First-principles data

Within r2SCAN+rVV10 with HSE06 band edges, a S atom occupying an O lattice site in α-V2O5 (#59) (reduced coordinates (0.25, 0.1, 0.49), position 4e) (remark: further charges may be stable) is found to have a number of unpaired electrons in the +4 charge state of 0.00, a number of unpaired electrons in the +3 charge state of 1 and a number of unpaired electrons in the 0 charge state of 0.00.